First-principles data

We ran rev-vdW-DF2 on the bond scission of adsorbed CH3CH that gives CH2CH* and H* on rhodium (211) (remark: not checked against measurements) and found that its reaction energy (each species adsorbed separately) is -0.23 eV.
We ran r2SCAN+rVV10 on the reaction Hf(NMe2)4 → C8H23HfN4* + H* (by C-H scission; Hf(NMe2)4 = tetrakis(dimethylamido)hafnium) at a full inhibitor layer of thiophene (bound by thiophene → C4H3S* + ½ H2; 4.7 per nm²), less one molecule per cell, on bare Cu(111) (1.48 nm² cell) (remark: not checked against measurements; a product has no bond to the surface, and might desorb) and found that its reaction energy (from the separated reactants to the adsorbed products) is 0.08 eV.
When the reaction NH2* + aniline → NHPh* + NH3 on alpha-cristobalite SiO2(101) with 4.9 surface NH2 sites/nm² (1.63 nm² cell) is calculated with HSE06-D3(BJ)//r2SCAN+rVV10 (remark: not checked against measurements; the slab has a lower form; the surface is metastable, as it has a lower form), the reaction energy (from the separated reactants to the adsorbed products) is -0.76 eV, the reaction energy (from the separated reactants to the separated products) is -0.32 eV and the desorption energy of the gaseous product is 0.44 eV.
We ran r2SCAN+rVV10 on the reaction O-H* + Ru(EtCp)(dmpd) → O-Ru(EtCp)* + Hdmpd (Ru(EtCp)(dmpd) = (2,4-dimethylpentadienyl)(ethylcyclopentadienyl)ruthenium) on a-Al2O3 slab with 7.2 surface OH per nm² (1.11 nm² cell) (remark: not checked against measurements; one patch of a glass that a learned potential made; the slab has a lower form) and found that its reaction energy (from the separated reactants to the adsorbed products) is -0.35 eV, its reaction energy (from the separated reactants to the separated products) is 0.73 eV and its desorption energy of the gaseous product is 1.08 eV.
When the bond scission of adsorbed MoO2Br that gives MoO2* and Br* on molybdenum (111) is calculated with optB88-vdW//rev-vdW-DF2 (remark: this method puts whole depositions too far uphill), the reaction energy (each species adsorbed separately) is -0.21 eV.
When the reaction SiH3(NiPr2) → SiH3* + NiPr2* (SiH3(NiPr2) = (diisopropylamino)silane) at a full inhibitor layer of butanethiol (bound by BuSH → C4H9* + S* + ½ H2; 2.7 per nm²) on clean tungsten (110) surface (1.48 nm² cell) is calculated with optB88-vdW//r2SCAN+rVV10 (remark: not checked against measurements; the inhibitors move aside, over an unknown barrier), the reaction energy (from the separated reactants to the adsorbed products) is 0.24 eV.
When the etch step (*N)3Si(NH2) + HF(g) → (*N)3SiF + NH3(g) (HF replacing NH2) on Si3N4 (amorphous, surface NH2: 4.3 nm⁻², surface NH: 4.3 nm⁻²) (at the Si that starts bonded to N at 1.72, N at 1.75, N at 1.77 and N at 1.77 Å, whose 1.72 Å bond breaks, 1.16 nm² cell) is calculated with rev-vdW-DF2//r2SCAN+rVV10 (remark: not checked against measurements; its edge-sharing tetrahedra may be unusually reactive; one patch of a glass that a learned potential made; one site of one small amorphous model; the surface is metastable, as it has a lower form), the reaction energy (from the separated reactants to the separated products) is -0.98 eV, the reaction energy (from the separated reactants to the adsorbed products, before desorption) is -1.34 eV and the desorption energy of the gaseous product is 0.36 eV.
We ran optB88-vdW//rev-vdW-DF2 on Ti(NH2)Br3* dissociation to Ti(NH)Br3* + H* on the TiN(100) surface exposing both N and Ti (remark: this method puts whole depositions too far uphill) and found that its reaction energy (each species adsorbed separately) is 0.71 eV.
When the reaction Si2H5* → SiH2* + SiH3* (decomposition of an adsorbed fragment; the group's SiH3 moves to a surface Ge atom that is three or more bonds from its site, and its Si atom bonds to a surface Ge atom that is two bonds from its site) at the two atoms of one dimer (Ge-Si2H5 and Ge-H) on otherwise adsorbate-free Si(001)-(2×1) capped by one monolayer of Ge (2.36 nm² cell) is calculated with rev-vdW-DF2//r2SCAN+rVV10 (remark: not checked against measurements; a state with two lone dangling bonds may have a lower, spin-polarized form), the reaction energy is 0.47 eV.
When the bond scission of adsorbed IrHCl2 that gives IrCl2* and H* on iridium (111) is calculated with r2SCAN+rVV10//rev-vdW-DF2 (remark: this method puts whole depositions too far uphill; a bond is so stretched that an adsorbate may be little more than its pieces), the reaction energy (each species adsorbed separately) is 0.15 eV.
We ran r2SCAN+rVV10 on the reaction B-O + HCl → B-Cl + H-O of one molecule with one B-O bond in borophosphosilicate glass with three B and two P to 14 Si (modelled as Si28B6P4O75) (at one 1.38 Å bond picked as typical, with the attacked B bonded to 3 O, and the leaving O to 1 B and 1 P at an angle of 142° to the bond) (remark: this method missed its lab check on reaction energies; the glass is a bond-switching model) and found that its reaction energy (from the free gas and the empty glass, negative if favourable) is 0.51 eV.
When the surface step Al(CH3)2* + RuCl2(CO)3* → Al(CH3)2Cl* + RuCl(CO)3* on the aluminum-terminated (100) face of RuAl is calculated with RPBE//rev-vdW-DF2 (remark: this method puts whole depositions too far uphill), the reaction energy (each species adsorbed separately) is -0.91 eV.